Simulation summary

Formula; Space group; Theory; Result
gamma-gallium; -; r2SCAN; formation energy 0.08 eV/atom
orthorhombic Ba2GeTcO6; Cmmm; r2SCAN+rVV10; calculated least direct gap 0.48 eV